Simulation summary

Crystal; Space group; Functional; Remark; Electron effective mass m* [m_e]
tetragonal Bi2Ca3Ba2O2; P-4m2; DFT-PBEsol; -; 0.14
tetragonal V2ScLuO8; I-4; optB88-vdW; doubtful; 2.16